Simulation summary

- CsCu3O4 (space group Cmmm, orthorhombic): GGA-PBE maximum magnetic moment on an individual atom 0.50 Bohr magnetons, magnetization 0.00 T, energy by which FM order is favored over the best competing order -11 meV per magnetic atom
- Ba2YMoO6 (space group C2/m, monoclinic): r2SCAN+U maximum magnetic moment on an individual atom 0.53 Bohr magnetons, magnetization 0.08 T, energy by which FM order is favored over the best competing order 2 meV per magnetic atom